First-principles data

Q: What does HSE06 ΔSCF on r2SCAN+rVV10 geometries give for a surface Ge atom (bonded to 3 Ge, and to C of the adsorbate; 0.4 Å below the adsorbate-free surface's top heavy atom) beside intact adsorbed hexafluorobutadiene on Ge(100)-p(2×2) (clean, buckled dimers) (at a coverage of 0.78/nm²) (remark: its lab check passed, but had no case like this; a 3p hole stands in for the 3d one)?
A: The Ge 3d5/2 core ionization energy (relative to the vacuum level of the surface with no adsorbate, calibrated using one experimental peak) is 33.56 eV and the Ge 3d5/2 core-level shift with respect to the substrate line is -0.26 eV.

Q: What does HSE06 ΔSCF on r2SCAN+rVV10 geometries give for a surface Ge atom (bonded to H, Si and Ge, and to Si of the adsorbate; 1.5 Å below the adsorbate-free surface's top heavy atom) beside reacted SiH2I2 (split into H2ISi (on Ge) and I (on Si)) on Si₀.₅Ge₀.₅(100) passivated with OH on the Si end and H on the Ge end of every dimer, switching sides from one dimer to the next in the row (at a coverage of 0.82/nm²) (remark: its lab check passed, but had no case like this; one random arrangement of the alloy; a 3p hole stands in for the 3d one; other products may be lower)?
A: The Ge 3d5/2 core ionization energy (relative to the vacuum level of the surface with no adsorbate, calibrated using one experimental peak) is 33.71 eV and the Ge 3d5/2 core-level shift with respect to the substrate line is 0.29 eV.